Compound; Symmetry; System; Method; Remark; Result
Sc4SiSe3; I4/mmm; +2% uniaxial strain along [100]; DFT (LDA); -; "electronic density of states near the Fermi level (within about 0.2 eV) 0.411 states/eV per atom; energy relative to the unstrained structure 4.883 meV atom⁻¹; axial stress under uniaxial loading (tensile positive) 4.023 GPa"
cubic CdPd7; Fm-3m; -; DFT-PBEsol; -; electronic density of states near the Fermi level (within about 0.2 eV) 1.447 states/eV per atom
Sn4PbGeSi2; Cm; -; DFT-HSE06; -; electronic density of states near the Fermi level (within about 0.2 eV) 0.041 states/eV per atom
tetragonal Ni3Sc2Y; P4/mmm; at the lattice parameters of YSc2Pd3; r²SCAN+rVV10; -; electronic density of states near the Fermi level (within about 0.2 eV) 0.726 states/eV per atom
BaCdGa3; I-4m2; -; TM; -; electronic density of states near the Fermi level (within about 0.2 eV) 0.321 states/eV per atom
rhombohedral Cu2V2C; R-3m; at the lattice parameters of V2Pd2C; DFT-r2SCAN; -; "electronic density of states near the Fermi level (within about 0.2 eV) 0.783 states/eV per atom; direction-averaged Drude plasma frequency 3.533 eV; basal-plane Drude plasma energy ħω_p 3.555 eV; c-axis Drude plasma frequency 3.489 eV; product of resistivity and electron mean free path, averaged over directions 11.22 10⁻¹⁶ Ω m²; basal-plane ρλ 10.58 10⁻¹⁶ Ω m²"
monoclinic Au2InSb; Pm; ε_[010] = +0.75%, uniaxial; r²SCAN+SOC; -; "electronic density of states near the Fermi level (within about 0.2 eV) 0.386 states/eV per atom; average band velocity magnitude at EF 9.073 10⁵ m/s; energy relative to the unstrained structure 0.227 meV atom⁻¹; axial stress under uniaxial loading (tensile positive) 0.305 GPa"
tetragonal Al2YLa; P4/mmm; -; rMS-RPBEl; -; electronic density of states near the Fermi level (within about 0.2 eV) 0.400 states/eV per atom
tetragonal Al2TiSi; I-4m2; at the lattice parameters of ZrAl2Si; DFT-HSE06; -; "electronic density of states near the Fermi level (within about 0.2 eV) 0.177 states/eV per atom; average band velocity magnitude at EF 3.267 10⁵ m/s"
LiPtIn2; Fm-3m; -; DFT-PBEsol; -; "electronic density of states near the Fermi level (within about 0.2 eV) 0.251 states/eV per atom; average band velocity magnitude at EF 10.83 10⁵ m/s; Voigt–Reuss–Hill shear modulus 35.43 GPa; E_Hill 95.00 GPa; elastic constant C11 119.3 GPa; elastic constant C12 89.45 GPa"
tetragonal AlSc2CaO; P4/mmm; -; DFT (LDA); -; electronic density of states near the Fermi level (within about 0.2 eV) 0.469 states/eV per atom
monoclinic PbSnGe3Si3; Pm; -1% isotropic strain within the (001) plane; r²SCAN+SOC; -; electronic density of states near the Fermi level (within about 0.2 eV) 0.043 states/eV per atom
cubic SnPt4Zr; F-43m; -; LDA (VWN); -; electronic density of states near the Fermi level (within about 0.2 eV) 0.514 states/eV per atom
hexagonal barium silicide; P63mc; -; r²SCAN+D3(BJ); -; electronic density of states near the Fermi level (within about 0.2 eV) 0.157 states/eV per atom
Nb2RuMo4; R3m; -; DFT-PBEsol; -; "electronic density of states near the Fermi level (within about 0.2 eV) 0.752 states/eV per atom; Voigt–Reuss–Hill shear modulus 108.0 GPa; E_Hill 284.2 GPa; elastic constant C11 396.7 GPa; elastic constant C12 179.2 GPa; elastic constant C13 197.9 GPa"
rock-salt InSe; Fm-3m; +2% uniaxial strain along [001]; DFT-HSE06; -; "electronic density of states near the Fermi level (within about 0.2 eV) 0.404 states/eV per atom; average band velocity magnitude at EF 9.754 10⁵ m/s; energy relative to the unstrained structure 1.196 meV atom⁻¹; axial stress under uniaxial loading (tensile positive) 0.569 GPa"
Heusler SnCuRh2; Fm-3m; -; rev-vdW-DF2; -; "electronic density of states near the Fermi level (within about 0.2 eV) 0.457 states/eV per atom; average band velocity magnitude at EF 4.707 10⁵ m/s"
HfTaAlC; P-6m2; -; SCAN+rVV10; -; electronic density of states near the Fermi level (within about 0.2 eV) 0.320 states/eV per atom
tetragonal CuIrTi4; P4/mmm; -; r²SCAN+SOC; -; electronic density of states near the Fermi level (within about 0.2 eV) 0.503 states/eV per atom
LaTi2Si2N; I4/mmm; on the lattice of LaRu2Si2N; DFT-r2SCAN; doubtful: the average over energy may be far from the value at the Fermi level itself, and can even change the other way; electronic density of states near the Fermi level (within about 0.2 eV) 0.987 states/eV per atom
rhombohedral NiCoIn2Sb2; R3m; -1% isotropic strain within the (10-10) plane; r²SCAN+rVV10; -; "electronic density of states near the Fermi level (within about 0.2 eV) 0.283 states/eV per atom; energy relative to the unstrained structure 2.032 meV atom⁻¹; half-trace of the in-plane stress tensor (compression negative) -1.700 GPa"
Hf2AlN MAX phase; P63/mmc; -; DFT-PBEsol; -; "electronic density of states near the Fermi level (within about 0.2 eV) 0.344 states/eV per atom; Voigt–Reuss–Hill shear modulus 115.0 GPa; E_Hill 279.6 GPa; elastic constant C11 314.0 GPa; elastic constant C12 82.62 GPa; elastic constant C13 102.4 GPa"
Rh2ZnAl; Fm-3m; +1% uniaxial strain along [001]; DFT (LDA); -; "electronic density of states near the Fermi level (within about 0.2 eV) 0.273 states/eV per atom; average band velocity magnitude at EF 7.829 10⁵ m/s; energy relative to the unstrained structure 0.872 meV atom⁻¹; axial stress under uniaxial loading (tensile positive) 2.209 GPa"
cubic AlCuY2; Fm-3m; -; HISS; -; "electronic density of states near the Fermi level (within about 0.2 eV) 0.466 states/eV per atom; average band velocity magnitude at EF 4.142 10⁵ m/s; Voigt–Reuss–Hill shear modulus 42.61 GPa; E_Hill 105.8 GPa; elastic constant C11 110.2 GPa; elastic constant C12 47.12 GPa"